DFT results

Compound	Symmetry	System	Functional	Remark	Result
CuInSn6	R-3	[1-100] axis strained uniaxially by -3.6%	LDA	-	tension-positive uniaxial stress 1.110 GPa
ScTiAg4	P4/mmm	lattice parameters set to ScTiCu4 values	LDA	-	net spin moment 0.0 μB per atom
FeMg6Ge2	P-62m	-	LDA	doubtful: it includes the strain energy of another functional's geometry	ΔE_f 0.0 eV atom⁻¹
V4Mo	R-3m	-	r2SCAN	-	lattice constant a 4.255 angstrom; unit-cell parameter c 13.10 angstrom; D_calc 7.269 g/cm³; average nearest-neighbor distance 2.580 angstrom